Simulation summary

Within DFT (PBEsol), PSbSnZn [Cc, no. 9] is found to have a theoretical band gap of 0.18 eV.
Within r2SCAN+D3(BJ), Bi substituting for Hf (13-fold site) in Hf3Te2 [I4/mmm] (1 in 15) is found to have a lattice constant a of 3.729 Å, a lattice constant c of 18.21 Å, a mean distance from the doped site to its 13 nearest neighbours of 3.356 Å and a change in volume per atom of 2.785 %.
A (1 0 0) slab of Br4HK5 [I4/mmm, no. 139] (9.2 Å film) was studied in DFT (r2SCAN), where its electron affinity equals 1.11 eV.
Within DFT (PBEsol), Ge4HfMo11 [Immm, no. 71] (close pair) (remark: doubtful) is found to have an interaction energy of the pair (negative for attraction) of 0.383 eV.
A neutral Ti monovacancy in Cu4Te4Ti [I-42m, no. 121] (36-atom cell) was studied in DFT (PBEsol), where its net spin moment of the cell equals 0.003 μB and its largest spin moment on one atom equals 0.000 μB.
A (1 0 0) slab of Ge2LaMnNb [I-4m2, no. 119] (4.0 Å film) was studied in PBEsol+DMFT, where its largest lasting moment of a d shell in the paramagnet equals 2.049 μB and its largest instantaneous moment of a d shell equals 2.760 μB.
A (11-20) slab of CaGe3V [P6_3/mmc, no. 194] (12.3 Å film) was studied in DFT (PBEsol), where its density of states within about 0.2 eV of the Fermi level equals 0.484 states/eV per atom.
A W atom occupying a vanadium lattice site (next to 4 Pt and 10 V) in PtV7 [I4/mmm, no. 139] (1 in 28) was studied in DFT (r2SCAN), where its lattice constant a equals 4.226 Å, its lattice constant c equals 12.02 Å, its mean distance from the doped site to its 14 nearest neighbours equals 2.787 Å and its change in volume per atom equals 0.623 %.
An As atom occupying a Sn lattice site in IrSn2Zr6 [P-62m, no. 189] (1 in 6) was studied in DFT (PBEsol), where its substitution energy equals -1.21 eV.
A Zn atom occupying a B lattice site in silver metaborate (AgBO2) [C2/m, no. 12] (1 in 8) was studied in LAK (remark: doubtful: it includes the strain energy of another functional's geometry), where its substitution energy equals 4.76 eV.
Within SevenNet-0 (machine-learned potential), a neutral Ni interstitial in PdNiIn2Bi [P3m1] (30-atom cell, from the pure elements) is found to have a defect formation energy of 0.42 eV.
Within DFT (r2SCAN), a (1 0 0) slab of Cu2GaLa2 [Immm, no. 71] (8.6 Å film) is found to have a surface energy of 1.01 J/m2.